Within DFT (r2SCAN), Ca2Pt4ZnSb3 in P-4m2, tetragonal is found to have a mean atoms-in-molecules (AIM) charge on Ca of 1.47 e, a mean atoms-in-molecules (AIM) charge on Pt of -1.12 e, a mean atoms-in-molecules (AIM) charge on Zn of 0.44 e and a mean atoms-in-molecules (AIM) charge on Sb of 0.36 e.
Within r2SCAN+rVV10, Rb2Re3Se6 in C2/c, monoclinic is found to have a mean atoms-in-molecules (AIM) charge on Rb of 0.80 e, a mean atoms-in-molecules (AIM) charge on Re of 0.75 e and a mean atoms-in-molecules (AIM) charge on Se of -0.64 e.
Pt2Ga2O7 in Fd-3m, cubic was studied in DFT (r2SCAN), where its mean atoms-in-molecules (AIM) charge on Pt equals 1.66 e, its mean atoms-in-molecules (AIM) charge on Ga equals 1.94 e and its mean atoms-in-molecules (AIM) charge on O equals -1.03 e.
AgMn3Cr8S16 in R3m, rhombohedral was studied in DFT (r2SCAN), where its mean atoms-in-molecules (AIM) charge on Ag equals 0.48 e, its mean atoms-in-molecules (AIM) charge on Mn equals 1.27 e, its mean atoms-in-molecules (AIM) charge on Cr equals 1.41 e and its mean atoms-in-molecules (AIM) charge on S equals -0.97 e.
MnGeF4 in Pmn21, orthorhombic was studied in r2SCAN+U, where its mean atoms-in-molecules (AIM) charge on Mn equals 1.66 e, its mean atoms-in-molecules (AIM) charge on Ge equals 1.53 e and its mean atoms-in-molecules (AIM) charge on F equals -0.80 e.
Within DFT (r2SCAN), Sc6AgZn3 in P21/m, monoclinic is found to have a mean atoms-in-molecules (AIM) charge on Sc of 1.32 e, a mean atoms-in-molecules (AIM) charge on Ag of -2.36 e and a mean atoms-in-molecules (AIM) charge on Zn of -1.85 e.
Ti4MnCo5 in P4/mmm, tetragonal was studied in DFT (r2SCAN), where its mean atoms-in-molecules (AIM) charge on Ti equals 1.33 e, its mean atoms-in-molecules (AIM) charge on Mn equals 0.42 e and its mean atoms-in-molecules (AIM) charge on Co equals -1.15 e.
Within DFT (r2SCAN), La4YN4 in C2/m, monoclinic is found to have a mean atoms-in-molecules (AIM) charge on La of 1.42 e, a mean atoms-in-molecules (AIM) charge on Y of 1.91 e and a mean atoms-in-molecules (AIM) charge on N of -1.85 e.
Within DFT (r2SCAN), K2SrZn2O4 in C2/m, monoclinic is found to have a mean atoms-in-molecules (AIM) charge on K of 0.82 e, a mean atoms-in-molecules (AIM) charge on Sr of 1.56 e, a mean atoms-in-molecules (AIM) charge on Zn of 1.15 e and a mean atoms-in-molecules (AIM) charge on O of -1.37 e.
Within r2SCAN+U, Ac4MgCr3O12 in P-1, triclinic is found to have a mean atoms-in-molecules (AIM) charge on Mg of 1.75 e, a mean atoms-in-molecules (AIM) charge on Cr of 1.92 e, a mean atoms-in-molecules (AIM) charge on Ac of 2.27 e and a mean atoms-in-molecules (AIM) charge on O of -1.38 e.
Within DFT (r2SCAN), V2MoCr8 in C2/m, monoclinic is found to have a mean atoms-in-molecules (AIM) charge on V of 0.38 e, a mean atoms-in-molecules (AIM) charge on Mo of -0.43 e and a mean atoms-in-molecules (AIM) charge on Cr of -0.04 e.
FrFe2S3 in Cmcm was studied in r2SCAN+rVV10, where its mean atoms-in-molecules (AIM) charge on Fr equals 0.84 e, its mean atoms-in-molecules (AIM) charge on Fe equals 1.00 e and its mean atoms-in-molecules (AIM) charge on S equals -0.95 e.
Within r2SCAN+U, K2MoCl2F4 in C2/m, monoclinic is found to have a mean atoms-in-molecules (AIM) charge on K of 0.91 e, a mean atoms-in-molecules (AIM) charge on Mo of 2.45 e, a mean atoms-in-molecules (AIM) charge on Cl of -0.69 e and a mean atoms-in-molecules (AIM) charge on F of -0.72 e.
MnAl2O4 spinel in Fd-3m was studied in r2SCAN+U, where its mean atoms-in-molecules (AIM) charge on Mn equals 1.48 e, its mean atoms-in-molecules (AIM) charge on Al equals 2.58 e and its mean atoms-in-molecules (AIM) charge on O equals -1.66 e.
Na3B6O10Cl in P212121, orthorhombic was studied in DFT (r2SCAN), where its mean atoms-in-molecules (AIM) charge on Na equals 0.90 e, its mean atoms-in-molecules (AIM) charge on B equals 2.44 e, its mean atoms-in-molecules (AIM) charge on O equals -1.65 e and its mean atoms-in-molecules (AIM) charge on Cl equals -0.86 e.
Within DFT (r2SCAN), MgZn in Pnma is found to have a mean atoms-in-molecules (AIM) charge on Mg of 1.50 e and a mean atoms-in-molecules (AIM) charge on Zn of -1.50 e.